| compound | space group | system | theory | remark | result |
|---|---|---|---|---|---|
| H-Ge(110) surface with each top Ge atom singly terminated | - | etch step (*Ge)(*GeH)Ge(OH)2 + H2O(g) → (*GeH)Ge(OH)3 + *GeH (H2O breaking the Ge-Ge back bond; once the site has reacted with 1 H2O), 1.36 nm² supercell | RPBE//r2SCAN+rVV10 | r2SCAN+rVV10 missed its lab check on barriers | E(TS) − E(adsorbed reactants) 0.92 eV; relative TS energy (separated reactants = 0) 0.75 eV; reverse barrier 1.16 eV |
| amorphous indium gallium zinc oxide with an atomic ratio of In:Ga:Zn = 2:1:3 | - | O atom (bonded to 3 In and 1 Zn; 2.59 Å from the defect) at interstitial H (charge -1; as H on metal; nearest metals In at 1.9 Å, In at 2.5 Å, In at 2.5 Å, Zn at 2.5 Å and Ga at 2.7 Å) | LAK on r2SCAN geometries | such values missed their lab check; a learned potential made the glass; usually not the lowest form at this charge | C_Q (e²qQ/h) of ¹⁷O 1.29 MHz |
| aminated monoclinic HfO2(001) covered with bridging NH2 (3.8 per nm²) and bridging OH (3.8 per nm²) | - | band of the N-H stretch of weakly hydrogen-bonded NH bonded to two Hf and Si (one mode per cell) at the reacting site after the step N-H* + SiMe3(NMe2) → N-SiMe3* + HNMe2, 1.1 nm² supercell | r2SCAN+rVV10 | such values missed their lab check in r2SCAN+rVV10; the product may have lower forms; rough for a hydrogen-bonded group | anharmonic frequency (Morse estimate) 3232 cm⁻¹ |
| fluorine-terminated m-HfO2(-111) with a F surface density of 18.3 nm⁻² | - | reaction Hf* + 4 F* + 4 iPrOH(g) → Hf vacancy + Hf(OiPr)4(g) + 4 HF(g) at a top Hf atom (originally bonded to 6 F; already out on the surface, 6.3 Å from its lattice site), on a reconstructed surface, cell area 1.31 nm² | rev-vdW-DF2//r2SCAN+rVV10 | r2SCAN+rVV10 missed its lab check on which materials etch; the surface has many rebuilt forms, and lower ones may exist; the surface is metastable, as it has a lower form | net reaction energy per atom removed 3.69 eV |
| monoclinic B4C | Cm | Pd_i, growth conditions chosen to minimise the dopant's formation energy, Pd chemical potential -0.34 eV referenced to the element | r2SCAN with HSE06 band edges | a lower state may be missing; an unsure finite-size correction; not checked against measurements | formation energy at the VBM for charge state +2 4.89 eV; formation energy at the VBM for charge state -4 20.93 eV |
| c-Si | - | Bi_Si–C_i complex, total magnetization (μB): 0 for q = +1, 1 for q = 0, metastable minimum for q = 0 | HISS | this method missed its lab check | (0/+) charge transition level above the VBM 0.88 eV; (0/+) charge transition level below the CBM 0.55 eV |
| hydroxylated anatase TiO2(001), with 4.7 terminal OH per nm² | - | reaction O-H* + AlCl3 → O-AlCl2* + HCl (first ligand exchange), 1.28 nm² cell | transition-state theory on ωB97M-V//r2SCAN+rVV10 | r2SCAN+rVV10 missed its lab check on barriers | log10 of the rate coefficient in s⁻¹ for crossing the barrier out of the adsorbed state at 100 °C 0.6; log10 of the rate coefficient in s⁻¹ for crossing the barrier out of the adsorbed state at 200 °C 3.1; log10 of the rate coefficient in s⁻¹ for crossing the barrier out of the adsorbed state at 300 °C 4.7; log10 of the rate coefficient in s⁻¹ for crossing the barrier out of the adsorbed state at 400 °C 5.9 |
| a-In2O3 | - | hydroxyl's O at an O vacancy holding two H (charge +2) | r2SCAN ΔSCF | a learned potential made the glass; without the cell's charged background, about 0.2 eV higher per unit of positive charge | average O 1s chemical shift from the mean oxygen binding energy in the defect-free film (7 sites) 1.98 eV; ΔBE(O 1s) relative to the O mean in the defect-free film (min of 7 sites) 1.49 eV; XPS binding-energy shift of O 1s from the oxygen average in the defect-free film (highest value among 7 sites) 2.65 eV |
| ferroelectric Pca2_1 Hf0.5Zr0.5O2(001) film sandwiched between Ti-terminated TiN(111) electrodes under short-circuit conditions | - | 8 cation planes thick, ordered alloy, rock-salt TiN strained to fit the film, abrupt single-domain model, polarization counted from cubic fluorite, polarized from bottom to top, with one added H atom in the top electrode, one per 79 Å², neutral cell | RPBE on r2SCAN+rVV10 geometries | not checked against measurements; the film became distorted at an interface | formation energy of the added H, relative to H2 at 0 K, uncorrected 2.17 eV |
| amorphous InGaO_x (In/Ga = 1/5) | - | Ga atom (bonded to 4 O; 3.36 Å from the defect) at an O vacancy (charge +2; the missing O was bonded to 2 Ga; nearest metals Ga at 2.7 Å, Ga at 2.7 Å, Ga at 2.9 Å, Ga at 2.9 Å and Ga at 3.4 Å) | r²SCAN | not checked against measurements; a learned potential made the glass; includes a lasting rearrangement of the glass; without the cell's charged background, about 0.2 eV higher per unit of positive charge; with the core hole its sign may differ | ΔEB(Ga 1s, initial state) with respect to the pristine-film Ga average -0.17 eV; defect-induced initial-state shift in the Ga 1s binding energy of the same atom -0.24 eV |
| the gas-phase protolysis Hf(N(CH3)2)3Cp + N2H4 → Hf(N(CH3)2)2(NH2NH)Cp + HN(CH3)2 | - | - | r2SCAN-D4//ωB97X-D3(BJ) | the same calculation in ωB97M-V missed its lab check on activation energies | ΔH‡ (298 K, singlet path, vs. separated reactants) 6.0 kJ mol⁻¹ |
| cubic Y2O3 | Ia-3 | Cu_Y, charge +1, spin 1/2, on the Y site with 6 O at a mean 2.28 Å, about C1 symmetry, nucleus: Y with 6 O at 2.21 to 2.44 Å, 2.33 Å from the atom with the most spin | PBEsol on HSE06 geometries | - | net spin within the atom's Voronoi cell -0.007 electrons |
| *MoOCl4 → *MoOCl3 + *Cl on Mo(321) predosed with boron to 16.2 atoms nm⁻² | - | 1.11 nm² surface supercell | rev-vdW-DF2 | the search may have missed a lower arrangement of the layer | Mo–Cl distance in the transition state, breaking bond 3.08 angstrom; magnitude of the TS imaginary frequency with the slab atoms held fixed 25 cm⁻¹; net Bader charge of the adsorbate at the transition state -1.60 e; ZPE correction to the forward barrier 0.00 eV |
| amorphous indium gallium zinc oxide with an atomic ratio of In:Ga:Zn = 3:2:1 | - | O atom (bonded to 2 In and 1 Ga; 3.92 Å from the defect) at an O vacancy holding one H (charge -1; as H on metal; the missing O was bonded to 1 In, 1 Ga and 2 Zn; nearest metals Ga at 1.8 Å, Zn at 1.8 Å, In at 2.4 Å, Zn at 2.4 Å and Ga at 2.6 Å) | r²SCAN | such values missed their lab check; a learned potential made the glass; it may ionize in a larger cell; metals trap two of the electrons, and in HSE06 such forms are almost never as stable as charge +1 | C_Q (e²qQ/h) of ¹⁷O 3.59 MHz; asymmetry ηQ of the quadrupole coupling tensor 0.40 |
| α-cristobalite SiO2(101) surface with 4.9 single silanol groups per nm² | - | band of the Hf-Cl stretch of Cl bonded to Hf (the lower in wavenumber of 2 such; one mode per cell) at the reacting site after the step Ta-O-H* + HfCl4 → Ta-O-HfCl3* + HCl (earlier: TaCl5 binds at O-H and loses Cl as HCl, then H2O replaces the grafted group's Cl with OH, releasing HCl (four times)), 1.6 nm² supercell | GGA-PBEsol | not checked against measurements; the product may have lower forms; less sure, as it couples to atoms that were held; rough, from few k-points | infrared intensity per cell, sum of the two in-plane polarizations 7.8 km/mol |
| hafnon (HfSiO4) | - | B_Si–H_i complex, charge +1, spin 1/2, about C1 symmetry, nucleus: Si with 4 O at 1.62 to 1.63 Å, 3.2 Å from the atom with the most spin | DD-PBE0 on HSE06 geometries | the isotropic part lacks core polarization | ²⁹Si isotropic hyperfine coupling constant 0.96 MHz; A_dip(²⁹Si) (A∥ = A_iso + 2A_dip) -0.37 MHz |
| Sb2Te3 | - | PKA on the Te sublattice, tetradymite structure, primary knock-on with 3 Sb bonds, 140 atoms at 0 K, r2SCAN+rVV10 cell, initial momentum along [0.68 -1 0.32 0.05], 28° from the nearest bonded neighbour, 1.2 Å impact parameter on the Te atom 4.1 Å ahead, recoil energy 18.8 eV, single run | r2SCAN molecular dynamics | - | time at which the potential energy reaches its maximum 225.0 fs; PKA displacement at the potential energy maximum 3.31 angstrom; Sb–Sb distance of closest approach in the simulation cell 2.92 angstrom; d_min(Sb–Te) reached in the cell 2.08 angstrom; Te–Te distance of closest approach in the simulation cell 2.22 angstrom |
| wurtzite AlN | P63mc | Be on Al's site next to C on N's site, charge +4, C1 symmetry, local vibrational mode: the 2nd highest of 3, shared by the defect's Be and C | HSE06 at r2SCAN's lattice | - | harmonic vibrational frequency (72-site supercell, single k-point) 1110 cm⁻¹ |
| gaseous Zr(NHMe)(OMe)3 | - | name: trimethoxo(methylamido)zirconium | binary-encounter-Bethe (BEB) theory on G0W0 levels//ωB97X-D3(BJ) | not checked against measurements | electron-impact ionisation rate coefficient for Maxwellian electrons at kT = 2 eV 7.4e-16 m³/s; electron-impact ionisation rate coefficient for Maxwellian electrons at kT = 3 eV 5.6e-15 m³/s; electron-impact ionisation rate coefficient for Maxwellian electrons at kT = 5 eV 3.4e-14 m³/s; electron-impact ionisation rate coefficient for Maxwellian electrons at kT = 10 eV 1.7e-13 m³/s |
| cubic BN | F-43m | V_B–H_i complex, charge 0, spin 1, about C3v symmetry, nucleus: H with 1 N at 1.02 Å, part of the defect, 2.02 Å from the atom with the most spin | HSE | - | ¹H A-tensor principal component of least magnitude 1.54 MHz; ¹H hyperfine parameter A2 (principal values ordered by magnitude) 1.54 MHz; largest-magnitude principal value of the ¹H hyperfine tensor 1.60 MHz |
| amorphous GaZnO_x (Ga/Zn = 5/1) | - | Ga atom (bonded to 4 O; 3.69 Å from the defect) at interstitial H (charge +1; as a hydroxyl; nearest metals Ga at 2.3 Å, Ga at 2.3 Å, Ga at 2.5 Å, Ga at 3.3 Å and Ga at 3.3 Å) | r²SCAN | not checked against measurements; a learned potential made the glass; without the cell's charged background, about 0.2 eV higher per unit of positive charge; with the core hole its sign may differ | ΔEB(Ga 1s, initial state) with respect to the pristine-film Ga average 0.13 eV; defect-induced initial-state shift in the Ga 1s binding energy of the same atom 0.01 eV |
| β-Si3N4(0001) surface with 6.0 OH/nm² and 6.0 NH/nm² | - | ordered monolayer of the silanetriol C12H25F3O3Si (O-H* + R-Si(OH)3 → O-Si(OH)2R* + H2O, R = 12,12,12-trifluorododecyl), surface density 2 molecules per nm², 1 in each cell | BEEF-vdW on rev-vdW-DF2 geometries | not checked against measurements; the silanes aren't cross-linked; the uncoated surface has a lower, rebuilt form | monolayer formation energy per molecule from the uncoated substrate and the vapor (negative values favorable) -1.37 eV |
| cubic NiAl | Pm-3m | interstitial hydrogen paired with off-centre substitutional oxygen on the nickel site, isostructural with CsCl, 108 atomic sites per supercell | RPBE on rescaled r2SCAN geometries | not checked against measurements; the lone H has another site of nearly the same energy; may include binding to the vacancy beside O; only an order of magnitude, with no vibrational entropy | common logarithm of the equilibrium pair formation constant at 100 °C (pairs over the product of unbound solutes, each normalised per host atom, at infinite dilution) 4.6; common logarithm of the equilibrium pair formation constant at 400 °C (pairs over the product of unbound solutes, each normalised per host atom, at infinite dilution) 2.6 |
| 2H-MoTe2 (space group P63/mmc) with Ta replacing 4.17% of the Mo atoms (5.4×10²⁰ cm⁻³) | - | bulk layered host at its undoped r2SCAN+rVV10 lattice constants, regularly spaced neutral dopants, without spin-orbit effects | LAK on r2SCAN+rVV10 geometries | not checked against measurements | free-hole density normalized to the dopant density (p/N_dop) 1 |